Calculations on substitutional P on the As site in TaAs in #109 (1 out of 18) with SevenNet-0 (machine-learned potential) yield a substitution energy of -0.77 eV.